Relaxed structures from a DFT study of these cases:
- a 2-atom Mg cluster on bare WC(0001), ending in W
- a single Mg adatom on bare WC(0001), ending in W
- a 3-atom Mg cluster on bare WC(0001), ending in W
- a 4-atom Mg cluster on bare WC(0001), ending in W

They can include metastable forms and reference structures, such as a clean host or a free molecule. Learned potentials proposed many of the starting structures, and made any amorphous part.

A slab (C36MgW48, net moment 0.5 μB), relaxed in r2SCAN+rVV10 with the first 36 atoms held:
85
Lattice="10.0706 0 0 -5.0353 8.7213 0 0 0 27" pbc="T T F"
W 0 0 2
W 5.035 0 2
W 2.518 1.454 2
W 7.553 1.454 2
W 0 2.907 2
W 5.035 2.907 2
W -2.518 4.361 2
W 2.518 4.361 2
W 0 5.814 2
W 5.035 5.814 2
W -2.518 7.268 2
W 2.518 7.268 2
C 1.678 0 3.416
C 6.714 0 3.416
C -0.839 1.454 3.416
C 4.196 1.454 3.416
C 1.678 2.907 3.416
C 6.714 2.907 3.416
C -0.839 4.361 3.416
C 4.196 4.361 3.416
C -3.357 5.814 3.416
C 1.678 5.814 3.416
C -0.839 7.268 3.416
C 4.196 7.268 3.416
W 0 0 4.833
W 5.035 0 4.833
W 2.518 1.454 4.833
W 7.553 1.454 4.833
W 0 2.907 4.833
W 5.035 2.907 4.833
W -2.518 4.361 4.833
W 2.518 4.361 4.833
W 0 5.814 4.833
W 5.035 5.814 4.833
W -2.518 7.268 4.833
W 2.518 7.268 4.833
C 1.68 0 6.255
C 6.715 0.001 6.255
C -0.839 1.454 6.255
C 4.196 1.452 6.255
C 1.678 2.908 6.257
C 6.712 2.908 6.255
C -0.839 4.361 6.257
C 4.195 4.361 6.255
C 1.678 5.814 6.257
C 6.712 5.813 6.255
C -0.839 7.267 6.255
C 4.196 7.269 6.255
W 0.001 0 7.666
W 5.036 0 7.666
W 2.519 1.452 7.669
W 7.553 1.455 7.666
W 0 2.908 7.67
W 5.034 2.906 7.666
W 2.517 4.361 7.67
W 7.55 4.361 7.669
W 0 5.814 7.67
W 5.034 5.815 7.666
W -2.518 7.267 7.666
W 2.519 7.27 7.669
C 6.717 0.004 9.107
C 4.197 1.448 9.107
C 9.227 1.445 9.1
C 1.682 2.901 9.112
C 6.709 2.909 9.107
C -0.846 4.361 9.112
C 4.206 4.361 9.1
C 1.682 5.82 9.112
C 6.709 5.813 9.107
C -0.844 7.277 9.1
C 4.197 7.273 9.107
C -3.353 8.718 9.107
W 0.002 0.001 10.456
W 5.038 -0.001 10.456
W 2.519 1.451 10.461
W 7.552 1.456 10.456
W -0.014 2.884 10.461
W 5.033 2.906 10.456
W 2.544 4.361 10.462
W 7.55 4.361 10.461
W -0.013 5.838 10.461
W 5.033 5.816 10.456
W -2.518 7.266 10.456
W 2.519 7.271 10.461
Mg 0.835 4.364 12.767

A slab (C36MgW48, net moment 0.5 μB), relaxed in RPBE with the first 36 atoms held:
85
Lattice="10.0706 0 0 -5.0353 8.7213 0 0 0 27" pbc="T T F"
W 0 0 2
W 5.035 0 2
W 2.518 1.454 2
W 7.553 1.454 2
W 0 2.907 2
W 5.035 2.907 2
W -2.518 4.361 2
W 2.518 4.361 2
W 0 5.814 2
W 5.035 5.814 2
W -2.518 7.268 2
W 2.518 7.268 2
C 1.678 0 3.416
C 6.714 0 3.416
C -0.839 1.454 3.416
C 4.196 1.454 3.416
C 1.678 2.907 3.416
C 6.714 2.907 3.416
C -0.839 4.361 3.416
C 4.196 4.361 3.416
C -3.357 5.814 3.416
C 1.678 5.814 3.416
C -0.839 7.268 3.416
C 4.196 7.268 3.416
W 0 0 4.833
W 5.035 0 4.833
W 2.518 1.454 4.833
W 7.553 1.454 4.833
W 0 2.907 4.833
W 5.035 2.907 4.833
W -2.518 4.361 4.833
W 2.518 4.361 4.833
W 0 5.814 4.833
W 5.035 5.814 4.833
W -2.518 7.268 4.833
W 2.518 7.268 4.833
C 1.68 -0.001 6.273
C 6.715 0.001 6.273
C -0.839 1.455 6.274
C 4.196 1.452 6.273
C 1.678 2.908 6.276
C 6.712 2.908 6.273
C -0.839 4.361 6.276
C 4.195 4.361 6.274
C 1.678 5.814 6.276
C 6.712 5.814 6.273
C -0.839 7.267 6.273
C 4.196 7.269 6.273
W 0.001 0.001 7.702
W 5.036 -0.001 7.702
W 2.519 1.452 7.704
W 7.553 1.455 7.702
W 0 2.908 7.706
W 5.034 2.906 7.702
W 2.517 4.361 7.706
W 7.551 4.361 7.704
W 0 5.814 7.705
W 5.034 5.815 7.702
W -2.518 7.267 7.702
W 2.519 7.27 7.704
C 6.718 0.003 9.159
C 4.197 1.449 9.159
C 9.228 1.448 9.153
C 1.682 2.901 9.164
C 6.709 2.909 9.159
C -0.846 4.361 9.164
C 4.202 4.361 9.153
C 1.682 5.82 9.164
C 6.709 5.812 9.159
C -0.842 7.273 9.153
C 4.197 7.273 9.159
C -3.353 8.718 9.159
W 0.002 0.001 10.523
W 2.519 1.452 10.527
W 7.553 1.456 10.523
W -0.011 2.888 10.533
W 5.033 2.906 10.522
W 2.54 4.361 10.533
W 7.551 4.361 10.527
W -0.011 5.834 10.533
W 5.033 5.816 10.523
W -2.518 7.266 10.522
W 2.519 7.27 10.527
W 0.002 8.72 10.523
Mg 0.837 4.364 12.9

A slab (C36MgW48), relaxed in PBEsol with the first 36 atoms held:
85
Lattice="10.0706 0 0 -5.0353 8.7213 0 0 0 27" pbc="T T F"
W 0 0 2
W 5.035 0 2
W 2.518 1.454 2
W 7.553 1.454 2
W 0 2.907 2
W 5.035 2.907 2
W -2.518 4.361 2
W 2.518 4.361 2
W 0 5.814 2
W 5.035 5.814 2
W -2.518 7.268 2
W 2.518 7.268 2
C 1.678 0 3.416
C 6.714 0 3.416
C -0.839 1.454 3.416
C 4.196 1.454 3.416
C 1.678 2.907 3.416
C 6.714 2.907 3.416
C -0.839 4.361 3.416
C 4.196 4.361 3.416
C -3.357 5.814 3.416
C 1.678 5.814 3.416
C -0.839 7.268 3.416
C 4.196 7.268 3.416
W 0 0 4.833
W 5.035 0 4.833
W 2.518 1.454 4.833
W 7.553 1.454 4.833
W 0 2.907 4.833
W 5.035 2.907 4.833
W -2.518 4.361 4.833
W 2.518 4.361 4.833
W 0 5.814 4.833
W 5.035 5.814 4.833
W -2.518 7.268 4.833
W 2.518 7.268 4.833
C 1.68 0 6.248
C 6.715 0.001 6.248
C -0.839 1.454 6.249
C 4.196 1.452 6.248
C 6.712 2.908 6.248
C 4.195 4.361 6.249
C 6.712 5.813 6.248
C -0.839 7.267 6.249
C 4.196 7.269 6.248
C 1.678 2.908 6.251
C -0.839 4.361 6.251
C 1.678 5.814 6.251
W 0.001 0 7.658
W 5.037 0 7.658
W 2.519 1.451 7.661
W 7.552 1.455 7.658
W 0 2.908 7.662
W 5.035 2.906 7.658
W 2.517 4.361 7.662
W 7.55 4.361 7.661
W 0 5.814 7.662
W 5.035 5.815 7.658
W -2.518 7.267 7.658
W 2.519 7.27 7.661
C 6.718 0.003 9.093
C 4.197 1.448 9.093
C 9.226 1.445 9.086
C 1.682 2.9 9.096
C 6.709 2.909 9.093
C -0.847 4.361 9.096
C 4.206 4.361 9.086
C 1.682 5.821 9.096
C 6.709 5.812 9.093
C -0.844 7.276 9.086
C 4.197 7.273 9.093
C -3.353 8.718 9.093
W 0.002 0.002 10.435
W 2.519 1.452 10.441
W 7.553 1.457 10.435
W -0.012 2.887 10.442
W 5.032 2.906 10.435
W 2.542 4.361 10.442
W 7.551 4.361 10.441
W -0.012 5.835 10.443
W 5.032 5.815 10.435
W -2.517 7.265 10.435
W 2.519 7.27 10.441
W 0.002 8.72 10.435
Mg 0.838 4.362 12.731

A slab (C36Mg2W48), relaxed in r2SCAN+rVV10 with the first 36 atoms held:
86
Lattice="10.0706 0 0 -5.0353 8.7213 0 0 0 27" pbc="T T F"
W 0 0 2
W 5.035 0 2
W 2.518 1.454 2
W 7.553 1.454 2
W 0 2.907 2
W 5.035 2.907 2
W -2.518 4.361 2
W 2.518 4.361 2
W 0 5.814 2
W 5.035 5.814 2
W -2.518 7.268 2
W 2.518 7.268 2
C 1.678 0 3.416
C 6.714 0 3.416
C -0.839 1.454 3.416
C 4.196 1.454 3.416
C 1.678 2.907 3.416
C 6.714 2.907 3.416
C -0.839 4.361 3.416
C 4.196 4.361 3.416
C -3.357 5.814 3.416
C 1.678 5.814 3.416
C -0.839 7.268 3.416
C 4.196 7.268 3.416
W 0 0 4.833
W 5.035 0 4.833
W 2.518 1.454 4.833
W 7.553 1.454 4.833
W 0 2.907 4.833
W 5.035 2.907 4.833
W -2.518 4.361 4.833
W 2.518 4.361 4.833
W 0 5.814 4.833
W 5.035 5.814 4.833
W -2.518 7.268 4.833
W 2.518 7.268 4.833
C 1.679 0.001 6.256
C -0.839 1.453 6.255
C 4.197 1.455 6.256
C 1.679 2.908 6.256
C 6.713 2.907 6.255
C -0.842 4.36 6.254
C 4.197 4.362 6.259
C 1.679 5.814 6.255
C 6.711 5.816 6.258
C -0.839 7.268 6.254
C 4.199 7.266 6.258
C 1.679 8.719 6.254
W 0 0 7.67
W 5.037 -0.001 7.665
W 2.518 1.454 7.668
W 7.552 1.453 7.664
W -0.002 2.907 7.666
W 5.036 2.908 7.67
W 2.518 4.361 7.668
W 7.551 4.361 7.67
W 0 5.813 7.663
W 5.036 5.815 7.676
W -2.518 7.268 7.668
W 2.519 7.267 7.669
C 1.681 0.008 9.108
C 4.196 1.448 9.107
C 9.225 1.461 9.098
C 1.67 2.899 9.102
C 6.721 2.906 9.102
C -0.848 4.358 9.109
C 4.196 4.363 9.111
C -3.354 5.819 9.112
C 1.673 5.822 9.1
C -0.823 7.268 9.095
C 4.197 7.271 9.114
C 1.681 8.713 9.108
W 7.551 1.453 10.447
W 2.492 4.35 10.447
W -0.002 5.813 10.447
W -2.487 7.283 10.446
W -0.002 0.025 10.456
W 2.522 1.462 10.47
W -0.009 2.903 10.457
W 5.038 2.89 10.457
W 7.547 4.362 10.467
W 5.037 5.811 10.522
W 2.518 7.262 10.464
W 0.003 8.714 10.457
Mg 4.191 4.556 12.85
Mg 5.869 7.053 12.83

A slab (C36Mg2W48), relaxed in r2SCAN+rVV10 with the first 36 atoms held:
86
Lattice="10.0706 0 0 -5.0353 8.7213 0 0 0 27" pbc="T T F"
W 0 0 2
W 5.035 0 2
W 2.518 1.454 2
W 7.553 1.454 2
W 0 2.907 2
W 5.035 2.907 2
W -2.518 4.361 2
W 2.518 4.361 2
W 0 5.814 2
W 5.035 5.814 2
W -2.518 7.268 2
W 2.518 7.268 2
C 1.678 0 3.416
C 6.714 0 3.416
C -0.839 1.454 3.416
C 4.196 1.454 3.416
C 1.678 2.907 3.416
C 6.714 2.907 3.416
C -0.839 4.361 3.416
C 4.196 4.361 3.416
C -3.357 5.814 3.416
C 1.678 5.814 3.416
C -0.839 7.268 3.416
C 4.196 7.268 3.416
W 0 0 4.833
W 5.035 0 4.833
W 2.518 1.454 4.833
W 7.553 1.454 4.833
W 0 2.907 4.833
W 5.035 2.907 4.833
W -2.518 4.361 4.833
W 2.518 4.361 4.833
W 0 5.814 4.833
W 5.035 5.814 4.833
W -2.518 7.268 4.833
W 2.518 7.268 4.833
C 1.678 0 6.255
C -0.839 1.454 6.255
C 4.197 1.45 6.254
C 1.678 2.908 6.255
C 6.713 2.908 6.254
C -0.838 4.363 6.256
C 4.196 4.361 6.255
C 1.679 5.816 6.259
C 6.711 5.814 6.255
C -0.839 7.268 6.255
C 4.193 7.269 6.258
C 1.68 8.72 6.258
W 0 0 7.67
W 2.518 1.451 7.665
W 7.553 1.454 7.667
W 0 2.907 7.668
W 5.034 2.907 7.663
W -2.519 4.362 7.666
W 2.518 4.361 7.668
W 0.001 5.815 7.671
W 5.034 5.815 7.67
W -2.517 7.267 7.664
W 2.518 7.269 7.676
W 0.001 8.72 7.67
C 6.717 0.005 9.111
C 4.198 1.445 9.108
C -0.833 1.459 9.107
C 1.673 2.893 9.1
C 6.704 2.923 9.093
C -0.842 4.361 9.109
C 4.206 4.36 9.1
C 1.681 5.816 9.112
C 6.706 5.813 9.108
C -0.843 7.272 9.104
C 4.199 7.27 9.114
C -3.348 8.719 9.099
W 7.549 1.491 10.443
W 5.035 2.905 10.448
W 2.52 4.329 10.443
W -2.517 7.266 10.448
W 0.021 0.009 10.456
W 2.518 1.445 10.456
W 0.004 2.913 10.468
W 7.545 4.361 10.457
W -0.011 5.81 10.463
W 5.029 5.811 10.465
W 2.512 7.269 10.522
W 0.003 8.72 10.466
Mg 3.128 8.647 12.824
Mg 1.992 5.867 12.857

A slab (C36Mg2W48, net moment 0.5 μB), relaxed in r2SCAN+rVV10 with the first 36 atoms held:
86
Lattice="10.0706 0 0 -5.0353 8.7213 0 0 0 27" pbc="T T F"
W 0 0 2
W 5.035 0 2
W 2.518 1.454 2
W 7.553 1.454 2
W 0 2.907 2
W 5.035 2.907 2
W -2.518 4.361 2
W 2.518 4.361 2
W 0 5.814 2
W 5.035 5.814 2
W -2.518 7.268 2
W 2.518 7.268 2
C 1.678 0 3.416
C 6.714 0 3.416
C -0.839 1.454 3.416
C 4.196 1.454 3.416
C 1.678 2.907 3.416
C 6.714 2.907 3.416
C -0.839 4.361 3.416
C 4.196 4.361 3.416
C -3.357 5.814 3.416
C 1.678 5.814 3.416
C -0.839 7.268 3.416
C 4.196 7.268 3.416
W 0 0 4.833
W 5.035 0 4.833
W 2.518 1.454 4.833
W 7.553 1.454 4.833
W 0 2.907 4.833
W 5.035 2.907 4.833
W -2.518 4.361 4.833
W 2.518 4.361 4.833
W 0 5.814 4.833
W 5.035 5.814 4.833
W -2.518 7.268 4.833
W 2.518 7.268 4.833
C 1.679 0.001 6.255
C -0.84 1.455 6.255
C 4.196 1.454 6.257
C 1.679 2.907 6.257
C 6.713 2.907 6.255
C -0.84 4.36 6.255
C 4.196 4.36 6.257
C -3.358 5.816 6.255
C 1.679 5.814 6.255
C -0.838 7.268 6.255
C 4.197 7.268 6.255
C 1.678 8.72 6.255
W 0 0.001 7.667
W 2.518 1.454 7.67
W 7.552 1.453 7.667
W -0.002 2.907 7.67
W 5.035 2.907 7.67
W -2.518 4.362 7.667
W 2.518 4.361 7.67
W 0 5.814 7.667
W 5.036 5.816 7.67
W -2.517 7.268 7.667
W 2.518 7.268 7.667
W 0.001 8.72 7.67
C 4.199 1.449 9.111
C 9.227 1.454 9.107
C 1.673 2.907 9.11
C 6.725 2.908 9.1
C -0.843 4.361 9.107
C 4.199 4.366 9.111
C -3.355 5.818 9.107
C 1.673 5.824 9.1
C -0.837 7.265 9.107
C 4.198 7.271 9.108
C -3.362 8.713 9.1
C 1.68 8.718 9.107
W 0.001 0.002 10.457
W 2.507 1.436 10.46
W 7.551 1.453 10.457
W -0.004 2.907 10.46
W 5.056 2.907 10.46
W 2.507 4.379 10.46
W 7.551 4.361 10.457
W 0.001 5.812 10.457
W 5.037 5.817 10.461
W -2.516 7.269 10.457
W 2.519 7.266 10.457
W 0.002 8.718 10.46
Mg 3.358 2.907 12.826
Mg 3.109 2.774 15.83

A slab (C36Mg2W48), relaxed in RPBE with the first 36 atoms held:
86
Lattice="10.0706 0 0 -5.0353 8.7213 0 0 0 27" pbc="T T F"
W 0 0 2
W 5.035 0 2
W 2.518 1.454 2
W 7.553 1.454 2
W 0 2.907 2
W 5.035 2.907 2
W -2.518 4.361 2
W 2.518 4.361 2
W 0 5.814 2
W 5.035 5.814 2
W -2.518 7.268 2
W 2.518 7.268 2
C 1.678 0 3.416
C 6.714 0 3.416
C -0.839 1.454 3.416
C 4.196 1.454 3.416
C 1.678 2.907 3.416
C 6.714 2.907 3.416
C -0.839 4.361 3.416
C 4.196 4.361 3.416
C -3.357 5.814 3.416
C 1.678 5.814 3.416
C -0.839 7.268 3.416
C 4.196 7.268 3.416
W 0 0 4.833
W 5.035 0 4.833
W 2.518 1.454 4.833
W 7.553 1.454 4.833
W 0 2.907 4.833
W 5.035 2.907 4.833
W -2.518 4.361 4.833
W 2.518 4.361 4.833
W 0 5.814 4.833
W 5.035 5.814 4.833
W -2.518 7.268 4.833
W 2.518 7.268 4.833
C 1.679 0.001 6.274
C -0.839 1.454 6.273
C 4.197 1.455 6.274
C 1.679 2.908 6.274
C 6.713 2.907 6.273
C -0.842 4.359 6.272
C 4.197 4.362 6.277
C 1.678 5.814 6.273
C 6.712 5.816 6.276
C -0.839 7.268 6.272
C 4.198 7.267 6.276
C 1.679 8.719 6.272
W 0 0 7.704
W 2.518 1.454 7.703
W 7.552 1.453 7.699
W -0.002 2.907 7.701
W 5.036 2.908 7.706
W 2.518 4.361 7.705
W 7.551 4.361 7.705
W 0 5.813 7.699
W 5.036 5.815 7.71
W -2.518 7.268 7.704
W 2.519 7.267 7.705
W 0.001 8.72 7.701
C -0.827 7.267 9.149
C 1.683 0.009 9.158
C 4.196 1.448 9.159
C 9.226 1.462 9.151
C 1.672 2.902 9.157
C 6.721 2.905 9.155
C -0.847 4.358 9.159
C 4.197 4.364 9.162
C -3.355 5.819 9.163
C 1.672 5.821 9.153
C 4.198 7.271 9.164
C 1.681 8.713 9.159
W 0.001 0.025 10.522
W 2.521 1.459 10.537
W 7.551 1.451 10.516
W -0.007 2.905 10.523
W 5.038 2.892 10.527
W 2.498 4.354 10.522
W 7.546 4.36 10.53
W -0.003 5.811 10.515
W -2.493 7.282 10.519
W 2.519 7.26 10.53
W 0.003 8.715 10.523
W 5.034 5.808 10.585
Mg 4.226 4.538 12.982
Mg 5.818 7.084 12.958

A slab (C36Mg2W48), relaxed in PBEsol with the first 36 atoms held:
86
Lattice="10.0706 0 0 -5.0353 8.7213 0 0 0 27" pbc="T T F"
W 0 0 2
W 5.035 0 2
W 2.518 1.454 2
W 7.553 1.454 2
W 0 2.907 2
W 5.035 2.907 2
W -2.518 4.361 2
W 2.518 4.361 2
W 0 5.814 2
W 5.035 5.814 2
W -2.518 7.268 2
W 2.518 7.268 2
C 1.678 0 3.416
C 6.714 0 3.416
C -0.839 1.454 3.416
C 4.196 1.454 3.416
C 1.678 2.907 3.416
C 6.714 2.907 3.416
C -0.839 4.361 3.416
C 4.196 4.361 3.416
C -3.357 5.814 3.416
C 1.678 5.814 3.416
C -0.839 7.268 3.416
C 4.196 7.268 3.416
W 0 0 4.833
W 5.035 0 4.833
W 2.518 1.454 4.833
W 7.553 1.454 4.833
W 0 2.907 4.833
W 5.035 2.907 4.833
W -2.518 4.361 4.833
W 2.518 4.361 4.833
W 0 5.814 4.833
W 5.035 5.814 4.833
W -2.518 7.268 4.833
W 2.518 7.268 4.833
C 1.679 0.001 6.249
C -0.839 1.453 6.248
C 4.197 1.455 6.249
C 1.679 2.908 6.249
C 6.713 2.907 6.248
C -0.843 4.359 6.247
C 1.678 5.814 6.248
C -0.839 7.268 6.248
C 1.679 8.719 6.248
C 4.197 4.362 6.252
C 6.711 5.816 6.251
C 4.199 7.266 6.251
W 0 0 7.661
W 2.518 1.454 7.659
W 7.552 1.453 7.655
W -0.002 2.907 7.657
W 5.036 2.908 7.662
W 2.518 4.361 7.661
W 7.551 4.361 7.661
W 0 5.813 7.654
W 5.036 5.816 7.666
W -2.518 7.268 7.66
W 2.519 7.267 7.661
W 0.002 8.72 7.657
C 1.682 0.008 9.092
C 4.196 1.447 9.091
C 9.225 1.462 9.085
C 1.671 2.9 9.088
C 6.722 2.905 9.089
C -0.848 4.358 9.094
C 4.197 4.364 9.097
C -3.355 5.82 9.098
C 1.672 5.822 9.087
C -0.825 7.267 9.083
C 4.198 7.272 9.099
C 1.681 8.713 9.094
W 0.001 0.025 10.436
W 2.522 1.462 10.446
W 7.551 1.451 10.428
W -0.007 2.905 10.435
W 5.038 2.891 10.438
W 2.494 4.352 10.432
W 7.545 4.36 10.443
W -0.003 5.811 10.428
W -2.49 7.284 10.431
W 2.519 7.259 10.443
W 0.003 8.715 10.435
W 5.036 5.81 10.498
Mg 4.205 4.532 12.812
Mg 5.848 7.069 12.805

A slab (C36Mg2W48, net moment 0.5 μB), relaxed in RPBE with the first 36 atoms held:
86
Lattice="10.0706 0 0 -5.0353 8.7213 0 0 0 27" pbc="T T F"
W 0 0 2
W 5.035 0 2
W 2.518 1.454 2
W 7.553 1.454 2
W 0 2.907 2
W 5.035 2.907 2
W -2.518 4.361 2
W 2.518 4.361 2
W 0 5.814 2
W 5.035 5.814 2
W -2.518 7.268 2
W 2.518 7.268 2
C 1.678 0 3.416
C 6.714 0 3.416
C -0.839 1.454 3.416
C 4.196 1.454 3.416
C 1.678 2.907 3.416
C 6.714 2.907 3.416
C -0.839 4.361 3.416
C 4.196 4.361 3.416
C -3.357 5.814 3.416
C 1.678 5.814 3.416
C -0.839 7.268 3.416
C 4.196 7.268 3.416
W 0 0 4.833
W 5.035 0 4.833
W 2.518 1.454 4.833
W 7.553 1.454 4.833
W 0 2.907 4.833
W 5.035 2.907 4.833
W -2.518 4.361 4.833
W 2.518 4.361 4.833
W 0 5.814 4.833
W 5.035 5.814 4.833
W -2.518 7.268 4.833
W 2.518 7.268 4.833
C 1.679 0.001 6.273
C -0.84 1.454 6.273
C 4.196 1.454 6.276
C 1.678 2.907 6.276
C 6.713 2.907 6.273
C -0.84 4.36 6.273
C 4.196 4.361 6.276
C -3.357 5.816 6.273
C 1.679 5.814 6.273
C -0.838 7.267 6.273
C 4.197 7.268 6.273
C 1.678 8.72 6.273
W 0 0.001 7.702
W 2.517 1.454 7.705
W 7.552 1.453 7.702
W -0.002 2.907 7.705
W 5.035 2.907 7.706
W -2.518 4.362 7.702
W 2.517 4.361 7.706
W 0 5.813 7.702
W 5.037 5.816 7.705
W -2.517 7.268 7.702
W 2.519 7.268 7.702
W 0.001 8.719 7.705
C 4.199 1.448 9.162
C 9.227 1.454 9.159
C 1.672 2.907 9.162
C 6.723 2.907 9.153
C -0.844 4.36 9.159
C 4.199 4.366 9.162
C -3.355 5.818 9.159
C 1.674 5.822 9.153
C -0.837 7.264 9.159
C 4.198 7.271 9.159
C -3.361 8.714 9.153
C 1.68 8.717 9.159
W 0.001 0.002 10.524
W 2.509 1.439 10.531
W 7.55 1.454 10.524
W -0.004 2.907 10.527
W 5.052 2.907 10.531
W 2.509 4.375 10.53
W 7.551 4.361 10.524
W 0.001 5.812 10.524
W 5.037 5.817 10.527
W -2.516 7.27 10.524
W 2.519 7.266 10.525
W 0.002 8.718 10.527
Mg 3.356 2.906 12.957
Mg 3.165 2.8 16.035

A slab (C36Mg2W48, net moment 0.2 μB), relaxed in PBEsol with the first 36 atoms held:
86
Lattice="10.0706 0 0 -5.0353 8.7213 0 0 0 27" pbc="T T F"
W 0 0 2
W 5.035 0 2
W 2.518 1.454 2
W 7.553 1.454 2
W 0 2.907 2
W 5.035 2.907 2
W -2.518 4.361 2
W 2.518 4.361 2
W 0 5.814 2
W 5.035 5.814 2
W -2.518 7.268 2
W 2.518 7.268 2
C 1.678 0 3.416
C 6.714 0 3.416
C -0.839 1.454 3.416
C 4.196 1.454 3.416
C 1.678 2.907 3.416
C 6.714 2.907 3.416
C -0.839 4.361 3.416
C 4.196 4.361 3.416
C -3.357 5.814 3.416
C 1.678 5.814 3.416
C -0.839 7.268 3.416
C 4.196 7.268 3.416
W 0 0 4.833
W 5.035 0 4.833
W 2.518 1.454 4.833
W 7.553 1.454 4.833
W 0 2.907 4.833
W 5.035 2.907 4.833
W -2.518 4.361 4.833
W 2.518 4.361 4.833
W 0 5.814 4.833
W 5.035 5.814 4.833
W -2.518 7.268 4.833
W 2.518 7.268 4.833
C 1.679 0.001 6.249
C -0.84 1.455 6.249
C 6.713 2.907 6.249
C -0.841 4.36 6.248
C -3.357 5.816 6.249
C 1.679 5.814 6.249
C -0.838 7.267 6.248
C 4.197 7.268 6.249
C 1.678 8.72 6.248
C 4.196 1.454 6.251
C 1.679 2.907 6.251
C 4.196 4.361 6.251
W 0 0.001 7.659
W 2.518 1.454 7.662
W 7.552 1.453 7.659
W -0.002 2.907 7.661
W 5.035 2.907 7.662
W -2.518 4.362 7.659
W 2.518 4.361 7.662
W -0.001 5.813 7.659
W 5.036 5.816 7.661
W -2.517 7.268 7.659
W 2.519 7.268 7.659
W 0.001 8.719 7.661
C 4.199 1.448 9.097
C 9.227 1.455 9.094
C 1.672 2.907 9.097
C 6.724 2.907 9.087
C -0.843 4.359 9.094
C 4.199 4.366 9.097
C -3.356 5.819 9.094
C 1.673 5.823 9.087
C -0.836 7.265 9.094
C 4.199 7.271 9.094
C -3.362 8.713 9.087
C 1.679 8.717 9.094
W 0.001 0.002 10.436
W 2.508 1.436 10.442
W 7.55 1.453 10.436
W -0.002 2.907 10.44
W 5.056 2.907 10.442
W 2.508 4.378 10.442
W 7.55 4.361 10.436
W 0.001 5.812 10.436
W 5.036 5.816 10.441
W -2.516 7.27 10.436
W 2.519 7.266 10.436
W 0.001 8.72 10.44
Mg 3.358 2.907 12.784
Mg 3.062 2.744 15.791

A slab (C36Mg3W48, net moment 1.7 μB), relaxed in r2SCAN+rVV10 with the first 36 atoms held:
87
Lattice="10.0706 0 0 -5.0353 8.7213 0 0 0 27" pbc="T T F"
W 0 0 2
W 5.035 0 2
W 2.518 1.454 2
W 7.553 1.454 2
W 0 2.907 2
W 5.035 2.907 2
W -2.518 4.361 2
W 2.518 4.361 2
W 0 5.814 2
W 5.035 5.814 2
W -2.518 7.268 2
W 2.518 7.268 2
C 1.678 0 3.416
C 6.714 0 3.416
C -0.839 1.454 3.416
C 4.196 1.454 3.416
C 1.678 2.907 3.416
C 6.714 2.907 3.416
C -0.839 4.361 3.416
C 4.196 4.361 3.416
C -3.357 5.814 3.416
C 1.678 5.814 3.416
C -0.839 7.268 3.416
C 4.196 7.268 3.416
W 0 0 4.833
W 5.035 0 4.833
W 2.518 1.454 4.833
W 7.553 1.454 4.833
W 0 2.907 4.833
W 5.035 2.907 4.833
W -2.518 4.361 4.833
W 2.518 4.361 4.833
W 0 5.814 4.833
W 5.035 5.814 4.833
W -2.518 7.268 4.833
W 2.518 7.268 4.833
C 1.678 0 6.262
C 6.715 0 6.253
C -0.838 1.452 6.255
C 4.194 1.453 6.255
C 1.679 2.905 6.255
C 6.714 2.907 6.253
C -0.84 4.362 6.253
C 4.196 4.36 6.253
C -3.356 5.816 6.255
C 1.679 5.814 6.253
C -0.841 7.268 6.255
C 4.197 7.269 6.255
W 0.004 0 7.677
W 5.038 0 7.665
W 2.516 1.451 7.677
W 7.555 1.454 7.665
W -0.001 2.91 7.665
W 5.034 2.905 7.665
W -2.519 4.363 7.665
W 2.516 4.359 7.665
W -0.001 5.816 7.665
W 5.034 5.812 7.665
W -2.52 7.271 7.677
W 2.52 7.268 7.665
C 6.729 0 9.097
C -0.84 1.458 9.102
C 4.201 1.452 9.102
C 1.675 2.91 9.102
C 6.714 2.907 9.104
C 4.188 4.347 9.097
C -0.847 4.374 9.097
C 1.678 5.814 9.103
C 6.71 5.811 9.102
C -0.835 7.269 9.102
C 4.195 7.263 9.102
C 1.678 0 9.154
W 5.061 0 10.438
W -0.013 2.93 10.438
W 5.022 5.792 10.438
W 10.019 0 10.494
W 2.543 1.498 10.494
W 7.55 1.46 10.458
W 5.042 2.907 10.457
W 2.514 4.367 10.457
W 7.549 4.355 10.458
W 0.007 5.815 10.458
W -2.492 7.224 10.494
W 2.515 7.262 10.458
Mg 3.393 -0.001 12.85
Mg 0.82 1.486 12.848
Mg 5.856 7.236 12.849
